Calculated properties

According to LDA on PBEsol geometries, randomly placed Re atoms on Al sites in ScAl$_{3}$ [Pm$\bar{3}$m] (2.9 per 100 lattice sites, or 4% of the Al sites) has a density of states at the Fermi level of 0.37 states/(eV atom).
According to r2SCAN, a free-standing 1.14 nm thick (110) film of Cu [Fm$\bar{3}$m] (9 atomic layers, with 5.5 Cl atoms/nm² adsorbed in an ordered layer on the top face) has a density of states at the Fermi level (per atom of the conductor) of 0.317 states/(eV atom).
At the PBEsol + non-self-consistent spin-orbit coupling on rescaled r²SCAN geometries level, a free-standing 1.14 nm thick (001) film of TaP [I4$_{1}$md] (8 atomic layers, unlike faces with the top one Ta-terminated, with 9 H atoms/nm² adsorbed in an ordered layer on the top face) shows a density of states at the Fermi level (per atom of the conductor) of 0.471 states/(eV atom).
At the PBEsol + non-self-consistent spin-orbit coupling on rescaled r²SCAN geometries level, a free-standing 3.96 nm thick (010) film of ZrSi2 [Cmcm] (26 atomic layers, both faces Si-terminated and cut 2.14 Å above the next Zr layer) shows a density of states at the Fermi level of 0.323 states/(eV atom).
According to PBEsol, a free-standing 0.59 nm diameter [100] nanowire of Ni [Fm$\bar{3}$m] (9 atoms per repeat) has a density of states at the Fermi level of 2.45 states/(eV atom).
According to r2SCAN, a free-standing 0.47 nm diameter [100] nanowire of Al$_{3}$Os$_{2}$ [I4/mmm] (4 atoms per repeat, as Al2Os2) (remark: the relaxation wasn't fully converged; magnetic here, unlike the bulk, perhaps spuriously) has a density of states at the Fermi level of 0.523 states/(eV atom).
At the PBEsol level, randomly placed W atoms on Al sites in NiAl [Pm-3m] (11.8 per 100 lattice sites, or 24% of the Al sites) shows a density of states at the Fermi level of 0.58 states/(eV atom).
According to LDA on PBEsol geometries, randomly placed Re atoms on Al sites in Al [Fm$\bar{3}$m] (2.9 per 100 lattice sites) has a density of states at the Fermi level of 0.39 states/(eV atom).
According to r²SCAN on PBEsol geometries, randomly placed Sn atoms on Si sites in NiSi [Pnma] (12.0 per 100 lattice sites, or 24% of the Si sites) has a density of states at the Fermi level of 0.28 states/(eV atom).
At the LDA on PBEsol geometries level, randomly placed Cl atoms on Cu sites in AlCu [C2/m] (6.0 per 100 lattice sites, or 12% of the Cu sites) (remark: the lattice partly rebuilt itself on relaxing) shows a density of states at the Fermi level of 0.25 states/(eV atom).
According to PBEsol on rescaled r²SCAN geometries, a free-standing 1.02 nm diameter [0001] nanowire of Ta2N [P-3m1] (30 atoms per repeat, as Ta20N10) (remark: functionals differ widely on its moments) has a density of states at the Fermi level of 0.863 states/(eV atom).
At the PBEsol on rescaled r²SCAN geometries level, a free-standing 1.15 nm diameter [2-1-10] nanowire of Al$_{3}$Ni$_{2}$ [P$\bar{3}$m1] (31 atoms per repeat, as Al19Ni12) shows a density of states at the Fermi level of 0.279 states/(eV atom).
According to RPBE on rescaled r²SCAN geometries, a free-standing 0.8 nm thick (100) film of Al$_{2}$Cu [I4/mcm] (8 atomic layers, both faces Al-terminated and cut 1.09 Å above the next Al layer, with 3.5 N atoms/nm² adsorbed in an ordered layer on the top face) (remark: partly reconstructed from the ideal cut) has a density of states at the Fermi level (per atom of the conductor) of 0.392 states/(eV atom).
According to r²SCAN on PBEsol geometries, randomly placed Sn atoms on Rh sites in Rh [Fm$\bar{3}$m] (2.9 per 100 lattice sites) has a density of states at the Fermi level of 1.2 states/(eV atom).
At the RPBE on rescaled r²SCAN geometries level, a free-standing 0.77 nm diameter [001] nanowire of Al3Hf [I4/mmm] (D022 structure, 24 atoms per repeat, as Al18Hf6) (remark: partly reconstructed from the ideal cut; functionals differ widely on its moments; its moments gain little, and may vanish with more k-points) shows a density of states at the Fermi level of 0.815 states/(eV atom).
At the r²SCAN on PBEsol geometries level, randomly placed Ni atoms on Ru sites in Ru [P6$_{3}$/mmc] (12.0 per 100 lattice sites) shows a density of states at the Fermi level of 0.86 states/(eV atom).